Computed values

When CoPt6Cu (Fm-3m) is calculated with HSE06, the calculated band gap is 0.00 eV.
We ran r2SCAN+rVV10 on Rb2TlNbCl6 (I4/m) and found that its effective mass of electrons is 4.40 m₀.
When SrLaCuSeS2 (Cmcm, No. 63) is calculated with r2SCAN+rVV10, the La 5d orbital occupancy per atom is 1.9, the La 4f orbital occupancy per atom is 0.2, the VBM-referenced center of mass of the occupied La 4f partial DOS is -1.48 eV, the Cu 3d orbital occupancy per atom is 9.7, the VBM-referenced center of mass of the occupied Cu 3d partial DOS is -1.67 eV and the Se 4p orbital occupancy per atom is 5.0.
When Cs2ZrIBr5 (I4mm, No. 107) is calculated with r2SCAN+rVV10, the in-plane (ab) hole effective mass is 1.7 m₀ and the mh* (∥ c) is 0.77 m₀.